{"formula": "KNa2VSe4", "case": "(100) film, about 11 Å thick (on the ordered crystal's own axes), with S for the outermost Se", "xc": "hybrid DFT (HSE06)", "CBM depth below vacuum [eV]": 4.0}
{"formula": "A15 Nb3Sn", "sg": "Pm-3n", "case": "Cr substituting for Nb, 1 in 24", "xc": "MS-B86bl", "density of states within about 0.4 eV of the Fermi energy [states/eV per atom]": 1.044, "spin polarisation of the electronic states near the Fermi level [%]": -8.26, "total spin moment m_s of the cell [μB]": 3.441, "maximum spin magnetic moment on a single atom [μB]": 2.415}
{"formula": "Rh2Ni3", "case": "(0001) film, about 10 Å thick ({111} on the underlying cubic axes)", "xc": "HISS", "computed energy band gap [eV]": 0.0}
{"formula": "TiPt5", "case": "slab cut parallel to the (100) plane, thickness ≈ 10 Å, Ir substituted for the outermost Pt", "xc": "hybrid DFT (HSE06)", "WF [eV]": 5.3}